Simulation summary

According to r2SCAN, Pd-site Re in amorphous Pd80Si20 (averaged over sites) (remark: not checked against measurements; a learned potential made the glass) has an E_sub with μ_Re and μ_Pd set to the bulk elements of 2.00 eV.
At the HSE06-D3(BJ)//r2SCAN+rVV10 level, the etch step (*N)2SiF2 + HF(g) + HF(g) → (*N)SiF3 + *NH + HF(g) (HF breaking the Si-N back bond, with a second HF as the proton's relay; once the site has reacted with 1 HF) on a-Si3N4 (NH2 areal density = 4.3 nm⁻², NH areal density = 4.3 nm⁻²) (Si site with initial bond lengths Si-F 1.59, 1.60 Å and Si-N 1.71, 1.73 Å, breaking the 1.71 Å bond, 1.16 nm² cell) (remark: r2SCAN+rVV10 missed its lab check on barriers; a higher saddle may lie on the way; its edge-sharing tetrahedra may be unusually reactive; one patch of a glass that a learned potential made; one site of one small amorphous model; the surface is metastable, as it has a lower form) shows a transition-state energy minus the sum of the isolated reactant energies of -0.20 eV and an E(TS) − E(adsorbed products) of 1.18 eV.
At the r2SCAN level, anion-doped polar o-Hf0.5Zr0.5O2 with 1.56% of the anion sites occupied by C and 1.56% of the O sites vacant as charge compensation (unstressed, a single quasi-random Hf16Zr16CO62 supercell, uniform P reversal in which polar and spacer layers trade places) (remark: the same calculation in r2SCAN+rVV10 missed its lab check; real films switch at far lower fields) shows an ideal coercive field from the steepest point of the switching energy profile, forward of 9.4 MV/cm and a theoretical intrinsic coercivity from the steepest slope of the polarization-reversal path, backward of 8.2 MV/cm.
At the RPBE on r2SCAN geometries level, Mo migration by the vacancy mechanism in Ni2Si (space group Pnma) (on Ni's site, paired with a vacancy of Ni, axes b < a < c) (remark: not checked against measurements) shows an impurity–vacancy binding energy (positive if attractive) of 0.12 eV.
At the r2SCAN level, an O atom (bonded to 2 Ga and 1 Zn; 3.75 Å from the defect) at an O vacancy (charge 0; the missing O was bonded to 3 Ga; nearest metals Ga at 1.5 Å, Ga at 1.8 Å, Ga at 2.4 Å, Zn at 3.2 Å and Ga at 3.5 Å) in amorphous GaZnO_x (Ga/Zn = 5/1) (remark: such values missed their lab check; a learned potential made the glass) shows a NQCC C_Q for ¹⁷O of 6.35 MHz and an asymmetry parameter η of the electric field gradient tensor of 0.67.
At the HSE06 on r2SCAN geometries level, an O atom (bonded to 4 In; 3.38 Å from the defect) at an O vacancy with one H 2.5 Å away (charge -1; as H on metal; the missing O was bonded to 3 In; the metals nearest to the vacant site are In at 1.7 Å, In at 2.0 Å, In at 2.5 Å, In at 3.3 Å and In at 4.0 Å) in a-In2O3 (remark: such values missed their lab check; a learned potential made the glass; it may ionize in a larger cell; metals trap two of the electrons, and in HSE06 such forms are almost never as stable as charge +1) shows a NQCC C_Q for ¹⁷O of 2.73 MHz.
At the CCSD(T)//ωB97X-D3(BJ) level, gaseous IrCp(CO) (name: carbonyl(cyclopentadienyl)iridium) (remark: not checked against measurements; a ground state's spin is unsure) shows an IE_v of 7.17 eV, a first adiabatic ionization energy of 6.94 eV, a vertical EA of 1.43 eV and an electron affinity (adiabatic) of 1.72 eV.
According to r2SCAN, the Na_{i}–Hf_{Si} center in low quartz (SiO2) (charge state +1) has an average partial charge from Bader analysis of 2 silicon atoms 4.0 Å away from the defect center of 3.25 e.
According to RPBE + transition-state theory with a kT/h prefactor, a C dangling bond (backed by three C) near the interface of SiO2 on diamond(111) (0.7 Å into the diamond from interface 1, total charge 0, reaction: C• + HF → C-F + H) (remark: one path at one site in one model; not checked against measurements) has a log10 of the zero-point-energy-corrected forward reaction frequency in Hz (s⁻¹) at 125 °C of -25.1, a log10 of the zero-point-energy-corrected forward reaction frequency in Hz (s⁻¹) at 400 °C of -9.3, a log10 k_−1 (k_−1 in s⁻¹, reverse step, ZPE-corrected) at 125 °C of 3.4 and a log10 k_−1 (k_−1 in s⁻¹, reverse step, ZPE-corrected) at 400 °C of 7.5.
At the LAK on r2SCAN geometries level, an In atom (bonded to 6 O at 2.09 to 2.34 Å) in non-crystalline In–Ga–Zn oxide with [In]:[Ga]:[Zn] = 10:1:1 (pristine, quenched model 5) (remark: such values missed their lab check, which had only other elements; a learned potential made the glass) shows a C_Q(¹¹⁵In) of -158 MHz.
At the PBEsol on HSE06 geometries level, the Cl_{O}–C_{O} center in beta-Ga2O3 (space group C2/m) (charge 0, spin 1/2, on the O site with 3 Ga at a mean 1.91 Å and the O site with 4 Ga at a mean 2.01 Å, about Cs symmetry, nucleus: Ga with 5 O at 1.91 to 2.09 Å and 1 C at 2.19 Å, 2.19 Å from the atom with the most spin) (remark: this charge is never the stable one; the isotropic part lacks core polarization) shows a Fermi contact term for ⁶⁹Ga of 383 MHz and a b(⁶⁹Ga) (axial hf term, A∥ = a + 2b) of 31.4 MHz.
At the LDA level, rutile-type TiO2 with 4 substitutional V and 1 vacancy, both on the Ti sublattice, per 12 formula units (energetically most favorable arrangement found, no external stress, P1 space group, axes of the rutile parent cell with a ≤ b, single-domain fixed-cell response at 0 K) (remark: the same calculation in r2SCAN+rVV10 missed its lab check; the cell is polar, so this may be a frozen ferroelectric's response; undoped rutile TiO2 comes out much too soft) shows a directionally averaged static relative permittivity εr of 103, a static dielectric constant along a of 86.2, a static dielectric constant along b of 96.8 and a static dielectric constant along c of 125.
According to transition-state theory with Eckart tunneling on CCSD(T)//ωB97X-D3(BJ) (ωB97X-V for some structures), the protolytic elimination of HF from RuOF4 + HCOOH to form RuO(HCOO)F3 in the gas phase (remark: the same calculation in ωB97M-V missed its lab check on rates; overstated, as the saddle lies below the reactants; its basis overbinds saddles with such heavy atoms, so the barrier is probably too low) has a log10 rate constant (cm3 molecule-1 s-1, 100 °C, high-P limit) of -10.9, a log10 rate constant (cm3 molecule-1 s-1, 200 °C, high-P limit) of -11.6, a log10 rate constant (cm3 molecule-1 s-1, 300 °C, high-P limit) of -12.0 and a log10 rate constant (cm3 molecule-1 s-1, 400 °C, high-P limit) of -12.3.
At the r2SCAN+rVV10 level, one V atom on suspended single-layer 1H-WS2 with a vacancy cluster of one W plus three nearest-neighbour S atoms, cut from the top face (remark: this method missed its lab check) shows a binding energy at the most stable site, relative to the free atom (positive = bound) of 6.49 eV, a lowest-energy-site energy with respect to bulk vanadium of -1.58 eV and an energy of the lowest-energy site referenced to the adatom on the pristine sheet of -4.55 eV.
At the HSE06 ΔSCF on r2SCAN+rVV10 geometries level, a surface Hf atom (bonded to 7 O, and to Si of the adsorbate; 3.3 Å below the adsorbate-free surface's top heavy atom) beside intact adsorbed SiH2 on amorphous HfO2 surface at a coverage of 6.7 OH per nm² (areal coverage of 0.84 per square nanometer) (remark: its lab check passed, but had no case like this; one small patch, and a learned potential made the glass; at best metastable, as a reacted form is lower; a bond of the surface opens; less sure for a transition metal in a compound) shows a Hf 4f7/2 binding energy shift relative to the substrate peak of -0.59 eV.
According to r2SCAN with a full core hole, an O atom (neighbours Ga at 1.86 Å (which has 4 O), Ga at 1.93 Å (4 O), Ga at 1.94 Å (4 O); 2.1 Å from the defect) at an O vacancy (charge +2; the missing O was bonded to 3 Ga; nearest metals Ga at 2.0 Å, Ga at 2.2 Å, Ga at 2.3 Å, Ga at 3.2 Å and Ga at 3.9 Å) in amorphous InGaO_x (In/Ga = 1/5) (remark: such values missed their lab check; a learned potential made the glass) has a shift in the O K-edge absorption threshold with respect to the same atom without the defect of -0.09 eV and a centre-of-gravity shift of the O K-edge absorption spectrum with respect to the same atom in the defect-free cell of -0.31 eV.
According to ωB97X-D3(BJ), the transition state of the gas-phase protolysis TaHCp2Cl2 + HCl → TaCp2Cl3 + H2 (singlet path) has an interatomic distance R(Ta-H) of the cleaving bond of 1.97 angstrom, a Mayer bond order of the scissile tantalum–hydrogen bond of 0.34, an interatomic distance R(H-Cl) of the cleaving bond of 1.74 angstrom, a Mayer bond order of the scissile hydrogen–chlorine bond of 0.27, a r(Ta–Cl) for the bond being formed of 2.96 angstrom and a Mayer bond order between the bond-forming Ta and Cl atoms of 0.52.
At the r2SCAN ΔSCF on HSE06 geometries level, an added F atom (bonded to 1 Ga at 1.83 Å and 1 Al at 1.96 Å with an angle of 136°; 0.7 Å into the amorphous Al2O3 from the interface at the Ga face (0001) of Al0.25Ga0.75N) at a Ga dangling bond (backed by three N) with added F (charge 0; 0.2 Å into the Al0.25Ga0.75N from the interface at the Ga face (0001) of Al0.25Ga0.75N) in a stack of Al2O3 on Al0.25Ga0.75N(0001) (remark: atoms' shifts narrowly missed their lab check; one small model of the interface; the glass has partly ordered) shows a F 1s line position on the binding-energy scale (Al0.25Ga0.75N VBM at zero, calibrated to one measured line) of 683.82 eV.
At the optB86b-vdW on r2SCAN geometries level, interstitial Cr in CoSi2 (space group Fm-3m) (remark: not checked against measurements) shows a dissolution energy of Cr, referenced to bulk Cr of -0.39 eV.
At the r2SCAN with HSE06 band edges level, the Mn_{Zr} defect in ordered Hf0.5Zr0.5O2 (space group Cmmm) (remark: a charge may not be stable; the carriers may be the host's own; a further charge may be stable; this method missed its lab check) shows a most positive stable charge of 2 e.
According to ωB97M-V//r2SCAN+rVV10, the etch step *TiCl2 + *O + HF(g) + H2O(g) → *TiCl2-F + *O-H + H2O(g), where F is shared with Ti (HF splitting its H-F bond over TiCl2 and O, with H2O as the proton's relay) on chlorinated rutile TiO2(110) surface with 2.6 terminal and 2.6 bridging Cl atoms per nm² (Ti–O = 1.83/1.84/1.96/2.01 Å and Ti–Cl = 2.47/2.50 Å for one Ti of the site before the step, 1.15 nm² supercell) (remark: not checked against measurements; a barrierless path may exist; a higher saddle may lie on the way; includes the strain of a crowded layer; sensitive to the slab's thickness; the barrier may be largely the molecule's release from another site; the saddle covers only a later part of the step) has an activation energy from the adsorbed state of 1.16 eV and a relative energy of the transition state, with the separated reactants as zero of -1.05 eV.
According to r2SCAN, crystalline germanium (Fd-3m) with 3.4×10²⁰ cm⁻³ of vanadium impurities occupying 0.781% of the lattice sites (neutral dopants in a periodic supercell, undoped r2SCAN lattice parameters, without SOC, CBM taken at L) (remark: not checked against measurements) has a distance of EF below the VB edge (undoped host, equal number of holes, jellium countercharge) of 0.214 eV.
According to dielectric-dependent r2SCAN hybrid on r2SCAN geometries, 90° Shockley partial dislocation with an Ag interstitial in Si (space group Fd-3m) (Burgers vector 1/6⟨112⟩, line along ⟨110⟩, glide plane (111), core structure: glide set, with the single-period reconstruction, one defect per 15.4 Å of line) (remark: the same calculation in r2SCAN missed its lab check; the clean core has a lower form, which was corrected for) has a defect–dislocation binding energy for q = +1, positive for attraction of 0.99 eV.
At the r2SCAN level, the Ti_{Mo}–N_{S} center in molybdenite (MoS2) (space group P6_3/mmc) (2H phase, at the experimental lattice parameters, q = -1) shows an average partial charge from Bader analysis of 2 sulfur atoms 4.1 Å away from the defect center of -0.65 e and a net Bader charge of one molybdenum atom located 4.1 Å from the centre of the defect of 1.27 e.